Simulation summary

According to HSE06-D3(BJ) on r²SCAN+rVV10 geometries, a bilayer of MoSiGeN4 (N-Si-N-Mo-N-Ge-N from the bottom) on MoSi2N4 in AbBcBbA CaAbAaC stacking (atomic planes listed from the bottom, A/B/C for anions, layers strained to share one in-plane unit cell) (remark: not checked against measurements; sensitive to the layer spacing, which this method didn't relax) has an energy relative to AbBcBbA BcCaCcB stacking of 0.06 meV per unit cell.